r2SCAN+rVV10 predicts that a (001) slab of BaAuSbTe₃ (space group No. 11) (terminated by Te over Sb, Te and Ba) has an E_surf of 0.41 J/m^2.

r2SCAN meta-GGA predicts that a (011) slab of BaRuO₄ (space group No. 14) (terminated by O over O and BaRu) has an E_surf of 0.32 J/m^2.

r2SCAN+rVV10 predicts that the (10-1) surface of Sr2SnSbAs (space group P21/m) (ending in Sn over Sb) has an E_surf of 0.51 J/m^2.

r2SCAN meta-GGA gives a (100) slab of SrPtZn (space group No. 62) (terminated by Sr over Zn) an E_surf of 0.87 J/m^2.

r2SCAN meta-GGA gives a (20-1) slab of La₂W₂Si₂C (space group No. 12) (terminated by a half layer of C over La) an E_surf of 1.72 J/m^2.

r2SCAN meta-GGA predicts that a (10-2) slab of SrCa(O₂)₂ (space group No. 5) (terminated by O over O and SrCa) has an E_surf of 1.36 J/m^2.

r2SCAN meta-GGA gives a (101) slab of monoclinic soda ash (terminated by NaCO₂ over O) an E_surf of 0.44 J/m^2.

r2SCAN+rVV10 predicts that a (210) slab of Mg₃CdSe₄ (space group No. 215) (terminated by a half layer of Mg over 2 Se) has an E_surf of 0.80 J/m^2.

r2SCAN+rVV10 gives a (0001) slab of InSiSe₃ (space group No. 162) (terminated by 3 Se over Si) an E_surf of 0.14 J/m^2.

r2SCAN+rVV10 gives the (010) surface of C8H12MgN2O8 (space group P21/c) (ending in O (out of CO) over O, half a plane of H, C (out of CO), 2 C, 2 H, CH3ON, MgO2, CH3ON, 2 H, 2 C, CO, O, 2 H, O, CO and 2 C) an E_surf of 0.58 J/m^2.

r2SCAN meta-GGA predicts that a (100) slab of alpha-Gd₂NCl₃ (terminated by Cl over Gd) has an E_surf of 0.36 J/m^2.

r2SCAN meta-GGA predicts that the (302) surface of TaO2 (space group Pbca) (ending in Ta0.25O0.5 (out of TaO2) over Ta0.75O1.5 (out of TaO2) and TaO2) has an E_surf of 1.80 J/m^2.

r2SCAN meta-GGA predicts that a (101) slab of NbIr (space group No. 51) (terminated by Ir over Nb) has an E_surf of 2.74 J/m^2.

r2SCAN+rVV10 gives a (100) slab of indium monofluoride (space group No. 129) (terminated by InF over InF) an E_surf of 0.33 J/m^2.

r2SCAN meta-GGA gives the (010) surface of MgNb3O8 (space group Cm) (ending in MgNb3O8 over MgNb3O8) an E_surf of 0.83 J/m^2.

r2SCAN meta-GGA predicts that a (11-21) slab of YRu₃Si₂ (space group No. 191) (terminated by a half layer of Ru over YRu₂Si₂) has an E_surf of 1.89 J/m^2.

r2SCAN meta-GGA predicts that a (31-3) slab of La₃Ag₄Si₂ (space group No. 12) (terminated by La₃Ag₄Si₂ over La₃Ag₄Si₂) has an E_surf of 1.15 J/m^2.

r2SCAN+rVV10 gives a (011) slab of manganese phosphorus trisulfide (space group No. 12) (terminated by a half layer of S over a half layer of S, MnP, a half layer of S and 2 S) an E_surf of 0.36 J/m^2.

r2SCAN meta-GGA predicts that a (101) slab of double perovskite strontium magnesium molybdate (space group No. 87) (terminated by a half layer of Mg over O) has an E_surf of 1.35 J/m^2.

r2SCAN meta-GGA gives a (110) slab of rock salt NaCl (space group No. 225) (terminated by NaCl over NaCl) an E_surf of 0.40 J/m^2. Experiment gives NaCl (Fm-3m) a surface energy of 0.3 J/m² (single crystal).

r2SCAN+rVV10 predicts that a (001) slab of C₁₂H₁₂HoNaO₁₂ (space group No. 20) (terminated by O over O and O) has an E_surf of 0.46 J/m^2.

r2SCAN meta-GGA predicts that the (010) surface of CaWON2 (space group Pmc21) (ending in O over Ca) has an E_surf of 0.63 J/m^2.

r2SCAN meta-GGA gives a (101) slab of MnPt₄Zn₃ (space group No. 139) (terminated by a half layer of Zn over Pt, Zn, Pt and Mn) an E_surf of 1.91 J/m^2.

r2SCAN meta-GGA gives a (10-10) slab of Al₅O₈ (space group No. 186) (terminated by a half layer of O over O) an E_surf of 1.29 J/m^2.

r2SCAN meta-GGA predicts that the (10-12) surface of CaCu2S2 (space group P-3m1) (ending in S over Cu) has an E_surf of 0.48 J/m^2.

r2SCAN meta-GGA gives a (101) slab of Pt₂ZnAl (space group No. 123) (terminated by a half layer of Zn over Pt) an E_surf of 1.50 J/m^2.

r2SCAN meta-GGA predicts that the (001) surface of SrCuSbOSe2 (space group P21/m) (ending in Cu over Se) has an E_surf of 0.50 J/m^2.

r2SCAN meta-GGA gives a (010) slab of CaYCuS₃ (space group No. 63) (terminated by Ca over 2 S) an E_surf of 0.67 J/m^2.

r2SCAN meta-GGA predicts that a (001) slab of LaNi₂P₂ (space group No. 139) (terminated by a half layer of La over P) has an E_surf of 1.21 J/m^2.

r2SCAN+rVV10 predicts that a (110) slab of B1 lanthanum phosphide (terminated by a half layer of LaP over LaP) has an E_surf of 1.18 J/m^2.

r2SCAN meta-GGA predicts that a (01-12) slab of rhombohedral holmium oxyfluoride (terminated by OF over Ho) has an E_surf of 0.90 J/m^2.

r2SCAN meta-GGA gives a (101) slab of ScRh₂Si₂ (space group No. 139) (terminated by a half layer of Sc over Rh) an E_surf of 2.14 J/m^2.